Ti4Co7Ge6 [Im-3m], scandium on the titanium site, sublattice concentration 1/8; r²SCAN; density of states within about 0.4 eV of the Fermi level: 0.634 states/eV per atom
RuSbP(110) surface [Pmn2_1], 10.6 Å thick film; LDA; work function: 4.9 eV